compound, space group, theory, Voigt–Reuss–Hill shear modulus [GPa], Young's modulus E in the Hill approximation [GPa], ν_H, longitudinal sound speed in the polycrystalline material [km/s], transverse elastic wave velocity in the polycrystal [km/s], θ_D from elastic constants [K]
Ca2InSb, #38, PET-OMAD-S (machine-learned potential), 19.13, 49.08, 0.283, 3.744, 2.059, 222.1